Computed values

crystal, theory, remark, E_segr from a like site at 5.1 Å depth to this site (negative if exothermic) [eV]
Ir in place of one Si atom in the top plane of the Si/Ti-terminated Ti5Si3(0001) surface, BEEF-vdW on rescaled rev-vdW-DF2 geometries, "the same calculation in rev-vdW-DF2 missed its lab check on pure metals; reference state: run without spin, though it may be magnetic", -0.34